LaAg(SeO4)2 (space group P-1, no. 2), (01-1)-oriented surface, O termination above half a layer of O, LaSe and O, from the bulk band edges by HSE => ionization energy 7.57 eV
CuAlGeS4 (space group I-4, no. 82), Cu vacancy defect, in the growth that favours it most by r2SCAN with HSE06 band edges => formation energy with Fermi level in mid gap -0.01 eV
Ba0.75Ca0.25Al4 (space group I4/mmm, no. 139), random solid solution by r²SCAN => mixing energy 4.9 meV/atom, interaction parameter 0.131 eV per shared site, density 3.19 g/cm³, volume above Vegard's law 0.0 %
ordered Mg0.25Cd0.75Te (space group P-43m, no. 215), antisite Mg on the Cd sublattice, in the growth that favours it most by r2SCAN+rVV10 with HSE06 band edges => formation energy with Fermi level at valence band top (charge 0) 0.01 eV
BaCoP2O7 (space group P-1) by r2SCAN+U => calculated least direct gap 3.85 eV
Mn0.5Zr0.5Pt3 (space group Pm-3m, no. 221), random solid solution by r²SCAN => volume 15.7 Å³/atom
CsPO2S (space group P-1, no. 2), (010)-oriented surface, S termination above Cs by r2SCAN+rVV10 => surface energy 0.18 J/m2
CdTe, complex of a Cl-for-Te substitution and a Te vacancy defect by HSE (remark: the host may rearrange around Cl_Te–v_Te(+1)) => transition level above valence band (+3/+1) 0.70 eV, transition level below conduction band (+3/+1) 0.82 eV
CuGa0.5Rh0.5O2 (space group R-3m, no. 166), random solid solution by r²SCAN => volume 11.3 Å³/atom
α-Mg2V2O7, Mg interstitial by r2SCAN with HSE06 band edges (remark: further charges may be stable) => emission width at 300 K (hole capture at charge +1) 0.70 eV
Sr2MgWO6 (space group Fm-3m, no. 225), (100)-oriented surface, MgWO4 termination above Sr2O2, from the bulk band edges by r²SCAN => ionization energy 6.22 eV
Ti2GeSi3 (space group Pmmn), dilute Sb solute by r²SCAN (remark: it replaces Si) => heat of solution at saturation 1.39 eV, change of volume 11.0 Å³ per solute atom